CH$_3$CH(CH$_2$)CH$_3$ on NiAl(110) with mixed Al/Ni termination, in-plane cell area 0.94 nm² | RPBE//rev-vdW-DF2 (remark: not checked against measurements; the surface itself rearranges; a forced packing, past saturation) | mean energy of formation per adsorbate from CH$_4$(g) and H$_2$(g) at 6.4 per nm²: 5.33 eV